Computed values

1. BiCaSrKO5 (space group Imm2): mBEEF (remark: doubtful: it includes the strain energy of another functional's geometry) energy of mixing from KSr2BiO5 and KCa2BiO5 in the Immm structure 6.529 meV/atom